DFT results

According to DFT-r2SCAN, Ni at the Σ3 (111)[1-10] symmetric tilt grain boundary in bcc W (interstitial, 2.87 solute atoms per nm²) has a minimum Ni-W distance of 2.30 Å, a net atomic charge of the Ni solute from Bader analysis of -0.70 e and an expansion normal to the boundary relative to the clean boundary of 0.28 Å.